First-principles data

Crystal, Symmetry, System, Method, κph ∥ a [W/(m·K)], "κL,b [W/(m·K)]", κph ∥ c [W/(m·K)]
Zn3BeS4, R3m, evaluated at temperature T = 600 K, DFT-r2SCAN, 8.2, 8.2, 7.3